DFT results

optB88-vdW//rev-vdW-DF2 predicts that atomic O adsorbed on Ru(0001) precovered with 0.6 cymene per nm² (1.59 nm² cell, cymene: p-cymene) (remark: the same calculation in rev-vdW-DF2 missed its lab check on clean surfaces) has a ΔE_f [H₂O(g)/H₂(g) reference] of -0.75 eV. r2SCAN ΔSCF gives the nearest metal to an H on metal at an O vacancy holding one H (charge +1) in amorphous indium gallium zinc oxide with an atomic ratio of In:Ga:Zn = 3:1:2 (remark: not checked against measurements; a learned potential made the glass; without the cell's charged background, about 0.2 eV higher per unit of positive charge; some sites include a lasting rearrangement of the glass) a Zn 2p BE shift vs. the defect-free film's Zn mean (average of 8 Zn sites) of 0.29 eV, a lower end of the range of Zn 2p binding-energy shifts ΔE_b at 8 Zn sites (zero at the Zn mean of the film without defects) of 0.00 eV and a Zn 2p BE shift vs. the defect-free film's Zn mean (highest of 8 sites occupied by Zn) of 0.55 eV. DD-r2SCAN predicts that the complex formed by a N-on-O substitution and a Si-on-Hf substitution in m-hafnium oxide (lowest-energy structure taken separately for each charge) (remark: not checked against measurements) has a defect relaxation volume in charge state -1 at E_F = E_VBM of 4.5 Å³, a relaxation volume (charge state -1, electron reservoir at the CBM) of 3.3 Å³, a gradient of formation energy against tensile biaxial strain, (001) plane, charge -1, p-type limit (E_F at VBM) of 91 meV/% and a dE_f/dε (uniaxial stress ∥ [100], tensile ε > 0, q = -1, E_F = E_VBM) of -29 meV/%. scalar-relativistic ωB97M-V gives the isolated neutral Na–Pd diatomic system (vs. E_cm, classical scattering on the repulsive part of V(r), lowest state found) (remark: not checked against measurements) an elastic momentum-transfer cross section Q_m at 100 eV of 3.42 Å², an elastic momentum-transfer cross section Q_m at 300 eV of 2.02 Å², an elastic momentum-transfer cross section Q_m at 1000 eV of 1.00 Å² and an elastic momentum-transfer cross section Q_m at 3000 eV of 0.474 Å². ωB97M-V//ωB97X-D3(BJ) predicts that gaseous ReMe4⁺ (triplet, cation of: tetramethylrhenium) (remark: the singlet is spin-contaminated, so the true gap is probably about twice this) has a singlet–triplet electronic energy gap (E_S − E_T) of 0.40 eV. r2SCAN gives InAs (F-43m) with Se replacing 1.56% of the As atoms (2.8×10²⁰ cm⁻³) (ordered neutral dopants, r2SCAN+rVV10 lattice parameters of the pristine host, spin-orbit coupling neglected) (remark: not checked against measurements; the sampled k-points may miss some valleys) an E_F − E_CBM of 1.202 eV. r2SCAN with a full core hole predicts that an O atom (neighbours Zn at 2.09 Å (which has 5 O), Ga at 2.11 Å (5 O), In at 2.14 Å (5 O), In at 2.18 Å (5 O)) in amorphous InGaZnO4 (defect-free, quenched sample 2, 1 eV broadening, energy scale calibrated to ZnO's measured peak) (remark: such values missed their lab check; a learned potential made the glass) has an O K-edge absorption onset at a cross section of 0.25 Mb of 531.66 eV, a spectral centroid E_c of the oxygen K-edge absorption in the range 528 to 548 eV of 538.40 eV, an O K-edge XAS peak position (1st of 5 peaks) of 533.0 eV, an absorption peak position E_peak at the O K edge (peak 2 of 5) of 534.7 eV, an energy position of peak 3 of 5 in the O K-edge absorption spectrum of 537.2 eV and an O K-edge XAS peak position (4th of 5 peaks) of 540.3 eV. r2SCAN-D4/SMD//B3LYP-D4 gives the aqueous cleavage of the Si-O bond of Si(OSiH3)2(CH3)-OSiH3 (a cluster model of a low-k organosilicate) by HF2⁻ with NH4⁺ (3 further explicit waters, etchant at 1 mol/L, its parts already together, associative path) (remark: this method missed its lab check; in ωB97M-V/SMD it lies below a neighboring minimum, so is no barrier from that side) an activation free energy from the separated reactants to the first transition state (Si–F bond formation) at 25 °C of 61.8 kJ/mol and a Gibbs free energy of TS2 (Si–O bond cleavage with H transfer) relative to the separated reactants at 25 °C of 63.9 kJ/mol. B2GP-PLYP-D3(BJ)//ωB97X-D3(BJ) predicts that gaseous NiI(NH2) (name: amidoiodonickel) (remark: not checked against measurements; a ground state's spin is unsure) has an adiabatic ionization potential with rearrangement of the cation of 8.60 eV. r2SCAN on r2SCAN+rVV10 geometries gives a surface O atom (bonded to Si, and to Ga of the adsorbate; 0.3 Å below the adsorbate-free surface's top heavy atom) beside the adsorbed product of the step O-GaMe2* + H2O → O-GaMe(OH)* + CH4 (earlier: GaMe3 binds at O-H and loses Me as CH4) on α-cristobalite SiO2(101) with 4.9 single silanols per nm² (coverage 0.61 per nm²) (remark: the product may have lower forms) a ground-state partial charge on O from Bader analysis of -1.49 e and a final-state partial charge on O from Bader analysis, including the charge of the core hole of -0.83 e. scalar-relativistic PBE0 gives the isolated neutral Sn–Au diatomic system (energies in the center-of-mass system, collision at zero impact parameter, lowest state found) (remark: not checked against measurements) a minimum interatomic separation R_min in a collision at 1 eV of 1.988 Å, a minimum interatomic separation R_min in a collision at 3 eV of 1.906 Å, a minimum interatomic separation R_min in a collision at 10 eV of 1.743 Å, a minimum interatomic separation R_min in a collision at 30 eV of 1.536 Å, a minimum interatomic separation R_min in a collision at 100 eV of 1.271 Å and a minimum interatomic separation R_min in a collision at 300 eV of 1.018 Å. ωB97X-D3(BJ) gives the ligand-exchange pathway from TaCl₅ + AlI₃ to TaCl₄I + AlClI₂ in the gas phase a ΔS_rxn at 298 K and 1 bar of 19.3 J/(mol K) and a ΣZPE(products) − ΣZPE(reactants) of -0.1 kJ/mol. ωB97M-V//ωB97X-D3(BJ) predicts that the gas-phase dissociation InMe2Cl → InMe2 + Cl (remark: not checked against measurements) has a BDE at 0 K of 4.36 eV. HSE06 on r2SCAN geometries predicts that an O atom (bonded to 3 In and 1 Ga; 2.61 Å from the defect) at an O vacancy (charge 0; the missing O was bonded to 3 In; nearest metals In at 1.8 Å, In at 2.0 Å, In at 2.6 Å, Ga at 3.4 Å and Ga at 4.0 Å) in amorphous indium gallium zinc oxide with an atomic ratio of In:Ga:Zn = 1:2:1 (remark: such values missed their lab check; a learned potential made the glass; includes a lasting rearrangement of the glass) has a C_Q (e²qQ/h) of ¹⁷O of -3.36 MHz. r2SCAN predicts that D019 Rh₃Mo in P6₃/mmc (remark: not checked against measurements) has a total Fermi surface area, summed over both spins of 34.0 Å⁻², a Fermi velocity averaged over the Fermi surface of 4.40 ×10⁵ m/s and a g(E_F), electronic density of states per atom at the Fermi level of 0.830 states/(eV atom). HSE06 predicts that interstitial Si in α-Al2O3 in R-3c (with the pure elements as reservoirs) (remark: a lower state may be missing; not checked against measurements) has a defect formation enthalpy with the Fermi energy at midgap of 6.37 eV, an energetically most favorable charge state, Fermi level halfway between VBM and CBM of 4 e, an E_f(q = +4, E_F = E_VBM) of -9.85 eV, an E_f(q = +3, E_F = E_VBM) of -5.72 eV, an E_f(q = +2, E_F = E_VBM) of -1.27 eV and an E_f(q = 0, E_F = E_VBM) of 10.65 eV.